Computed values

At the DFT (PBEsol) level, ZnTiZr<sub>4</sub> in #123 shows a volume per atom of 19.8 A^3/atom. At the rev-vdW-DF2 level, PtSnTeS<sub>3</sub> in #1 shows an absorption edge at α = 10 μm⁻¹ of 1.066 eV, a 589 nm reflectivity of 42.58 %, a n at 589 nm of 4.005, a k at 589 nm of 1.688, a n at 193 nm of 1.754 and a k at 193 nm of 2.221. According to DFT (r2SCAN), a sheet of ordered AuBr<sub>0.5</sub>I<sub>0.5</sub> (remark: doubtful) has an EA of 2.85 eV. According to DFT (r2SCAN), Al<sub>5</sub>GaP<sub>3</sub>Sb<sub>3</sub> in #25 has a bulk modulus B<sub>0</sub> of 70 GPa. According to DFT (r2SCAN), a Mn<sub>3</sub>TaTi<sub>2</sub>(110) slab in #123 (6.3-Å-thick slab) (remark: doubtful) has a near-Fermi-level density of states (DOS, window half-width ≈ 0.2 eV) of 0.922 states/eV per atom, a spin polarization P close to the Fermi level of -34.86 % and a largest local spin magnetic moment μ<sub>spin</sub> of 3.147 μB. At the DFT (r2SCAN) level, a NiPdF<sub>2</sub>(11-20) slab in #166 (8.6-Å-thick slab) shows a work function Φ of 4.07 eV. According to DFT (PBEsol), a (11-20) film of GaInTe (ca. 8 Å thick, outermost indium exchanged for scandium) has a ⟨d<sub>NN</sub>⟩ of 2.785 Å, a thickness t measured between outermost atomic centres of 8.000 Å and a separation between a replacement atom and the closest atom in the rest of the thin film of 2.801 Å. At the DFT (r2SCAN) level, a L12 InAg<sub>3</sub>(111) slab (9.6-Å-thick slab) shows a work function Φ of 4.43 eV. According to PBEsol+SOC, a N substitutional on S in ordered Li<sub>2</sub>S<sub>0.5</sub>Se<sub>0.5</sub> in #123 (1/4 substitution) has a net spin magnetic moment per cell of 0.997 μB, a largest local spin magnetic moment μ<sub>spin</sub> of 0.502 μB and a largest single-atom μ<sub>orb</sub> (magnitude) of 0.004 μB. At the PET-OMat-S (machine-learned potential) level, a FeMnB<sub>2</sub>(010) slab in #38 (5.8-Å-thick slab) shows a γ<sub>surf</sub> of 3.15 J m⁻². At the OFR2 level, a GaRuZrSc(110) slab in #99 (11.5-Å-thick slab) shows a computed bandgap energy of 0.00 eV. At the DFT (r2SCAN) level, neutral B at an interstitial site in MnLaSiN in #129 (32-atom cell, μ<sub>i</sub> = μ<sub>i</sub>(pure element)) shows a formation enthalpy of -0.05 eV. According to DFT (PBEsol), a GaRhFeRu(110) slab in #216 (4.2-Å-thick slab) has a γ<sub>surf</sub> of 2.30 J m⁻². At the DFT (r2SCAN) level, a Ga<sub>2</sub>CaSr<sub>2</sub>Ge<sub>2</sub>(010) slab in #71 (9.2-Å-thick slab) shows a ⟨d<sub>NN</sub>⟩ of 2.776 Å, a slab thickness between the outermost nuclei of 7.378 Å and a minimum atomic pair distance r<sub>min</sub> of 2.439 Å. According to hybrid DFT (HSE06), Au<sub>5</sub>MgSr in #119 has a near-Fermi-level density of states (DOS, window half-width ≈ 0.4 eV) of 0.285 states/eV per atom. According to DFT (r2SCAN), a neutral N vacancy (next to 4 In) in In2AlN2As in P3m1 (24-atom cell, from the pure elements) has a formation enthalpy of 1.56 eV. According to r2SCAN+SOC, a Ta substitutional on Zr (site 1 of 4) in MoZr<sub>4</sub>HfN<sub>6</sub> in #156 (1/16 substitution) (remark: doubtful: it includes the strain energy of another functional's geometry) has an energy of substitution of 1.11 eV. According to PBEsol+DMFT, Ru<sub>2</sub>SrGe<sub>2</sub> in #139 has a largest lasting magnetic moment of any d shell in the paramagnetic regime of 0.052 μB, a largest instantaneous d-shell magnetic moment of 1.436 μB and a mass enhancement m*/m of 1.117. According to DFT (PBEsol), Pd<sub>5</sub>Ni<sub>7</sub>Ti<sub>2</sub>Sc<sub>2</sub> in #121 has a near-Fermi-level density of states (DOS, window half-width ≈ 0.4 eV) of 0.752 states/eV per atom and an alloy formation enthalpy from the P4/mmm parent compounds ScTiPd<sub>6</sub> and ScTiNi<sub>6</sub> of 40.24 meV per atom. At the DFT (r2SCAN) level, CuPrSb<sub>2</sub> in #129 shows a volume per atom of 24.3 A^3/atom. At the HSE12s level, a neutral vacancy on the Ge sublattice in Ba<sub>2</sub>GeBi<sub>5</sub> in #107 (32-atom simulation cell) (remark: doubtful: the cells may differ in a second way, such as a distortion that only some of them made, so their differences needn't come from the stated change) shows a near-Fermi-level density of states (DOS, window half-width ≈ 0.4 eV) of 0.433 states/eV per atom. According to PBEsol+SOC, Fe<sub>2</sub>GdB<sub>2</sub> in #139 has a net spin moment of 1.61 Bohr magnetons per atom. According to BEEF-vdW, a neutral vacancy on the Rh sublattice (11-fold site) in AlGa<sub>2</sub>Rh<sub>4</sub>Y in #166 (32-atom simulation cell) has a near-Fermi-level density of states (DOS, window half-width ≈ 0.4 eV) of 0.338 states/eV per atom. According to hybrid DFT (HSE06), AlHgCdCuSe<sub>4</sub> in #82 has a directionally averaged hole effective mass (harmonic mean) of 0.318 m_e and an alloy formation enthalpy from the I-4 parent compounds CuHg<sub>2</sub>AlSe<sub>4</sub> and CuCd<sub>2</sub>AlSe<sub>4</sub> of 0.052 meV per atom. At the r2SCAN+rVV10 level, Ti substituting for Ge in Bi2Ge3O9 in P63/m (1 in 6) shows a lattice parameter along the a axis of 6.992 Å, a cell parameter along the c axis of 9.864 Å, an average nearest-neighbor distance at the 4-coordinate dopant site of 1.806 Å and a lattice volume change on a per-atom basis of 1.468 %. According to HISS, a CuNi<sub>3</sub>(010) slab in #12 (3.7-Å-thick slab) (remark: doubtful: the run may have ended in a false, metastable or unconverged electronic or spin state) has a net spin moment of 0.70 Bohr magnetons per atom. According to DFT (PBEsol), the (10-11) surface of geikielite (MgTiO3) in R-3 (12.5 Å film) has a γ<sub>surf</sub> of 1.41 J m⁻². At the DFT (PBEsol) level, the (11-20) surface of CsInVCl6 in P312 (13.0 Å film) (remark: not the ground state) shows a net spin moment of 0.33 Bohr magnetons per atom. According to TM, a neutral vacancy on the Cs sublattice in CrNaCs<sub>2</sub>F<sub>6</sub> in #225 (40-atom cell, μ<sub>i</sub> = μ<sub>i</sub>(pure element)) (remark: doubtful: it includes the strain energy of another functional's geometry) has a formation enthalpy of 4.78 eV. According to DFT (PBEsol), a HfCu<sub>2</sub>Tl<sub>2</sub>Se<sub>4</sub>(010) slab in #12 (7.7-Å-thick slab) has a γ<sub>surf</sub> of 0.42 J m⁻². At the DFT (r2SCAN) level, Cu<sub>2</sub>NiPt in #139 shows a lattice parameter along the a axis of 3.656 Å and a cell parameter along the c axis of 7.324 Å. At the DFT (r2SCAN) level, a Cd<sub>6</sub>SSe<sub>5</sub>(10-10) slab in #157 (12.8-Å-thick slab) shows a γ<sub>surf</sub> of 0.33 J m⁻².